Calculated properties

compound; symmetry; method; result
NaP; P2₁2₁2₁; r2SCAN+rVV10; "mass density 2.16 g/cm^3; signed distance to the hull of all other phases (positive above) 6 meV atom⁻¹; crystal binding energy relative to isolated atoms 2.86 eV per atom"
(110) Nb₂Ru₆B surface; Fm-3m; r2SCAN; E_surf 2.89 J/m²
half-Heusler TaCoSn; F-43m; r2SCAN; bulk elastic modulus 180 GPa
ordered Mg₀.₅Hg₀.₅Te; R3m; TASK; computed band-gap energy 0.96 eV